Simulation summary

| compound | symmetry | theory | elastic shear modulus [GPa] | modulus of elasticity in tension [GPa] |
|---|---|---|---|---|
| Ti<sub>3</sub>SiO | Cmcm, #63 | DFT-r2SCAN | 101 | 256 |
| V<sub>6</sub>GeSi | Pm-3, #200 | DFT-r2SCAN | 84 | 222 |
| La<sub>2</sub>In<sub>3</sub>Bi<sub>3</sub> | Pmmm, #47 | r2SCAN+rVV10 | 24 | 64 |
| Y<sub>6</sub>MnTe<sub>2</sub> | P-62m, #189 | DFT-r2SCAN | 32 | 81 |
| La<sub>2</sub>Cu<sub>2</sub>Sn | P4/mbm, #127 | DFT-r2SCAN | 24 | 63 |
| Ca<sub>5</sub>Ag<sub>2</sub>Bi | I4/mcm, #140 | DFT-r2SCAN | 17 | 43 |
| CaHfN<sub>2</sub> | R-3m, #166 | DFT-r2SCAN | 141 | 337 |
| HfMo<sub>2</sub> | P6<sub>3</sub>/mmc, #194 | r2SCAN+rVV10 | 69 | 187 |
| Hf<sub>4</sub>C<sub>3</sub> | C2/m, #12 | r2SCAN+rVV10 | 147 | 354 |
| Ca2Ni(OH)6 | P21/c | r2SCAN+U | 35 | 89 |
| Mg<sub>5</sub>Ta<sub>3</sub>N<sub>8</sub> | R-3m, #166 | DFT-r2SCAN | 157 | 378 |
| Ti<sub>2</sub>NiSi<sub>2</sub> | Immm, #71 | DFT-r2SCAN | 111 | 274 |
| Sr2NdTaO6 | P21/c | DFT-r2SCAN | 69 | 178 |
| MgRh<sub>6</sub>P<sub>4</sub> | P-6m2, #187 | DFT-r2SCAN | 57 | 158 |
| V<sub>2</sub>SnC MAX phase | - | DFT-r2SCAN | 82 | 204 |
| Fe<sub>4</sub>Ni<sub>5</sub> | I4/mmm, #139 | DFT-r2SCAN | 85 | 224 |
| B2 LuZn | Pm-3m, #221 | DFT-r2SCAN | 45 | 113 |
| YRe<sub>2</sub>SiC | C2/m, #12 | DFT-r2SCAN | 88 | 233 |
| Cu7V6O19 | P-1 | r2SCAN+U | 34 | 95 |
| Ti4GeN3 | P63/mmc | DFT-PBEsol | 142 | 352 |
| BaNi<sub>2</sub>(AsO<sub>4</sub>)<sub>2</sub> | R-3, #148 | r2SCAN+U | 45 | 112 |
| Sc<sub>4</sub>GaS<sub>3</sub> | Cmmm, #65 | DFT-r2SCAN | 57 | 141 |
| InGaAlSb<sub>3</sub> | Imm2, #44 | r2SCAN+rVV10 | 29 | 73 |
| KSbS<sub>2</sub> | C2/c, #15 | r2SCAN+rVV10 | 9 | 24 |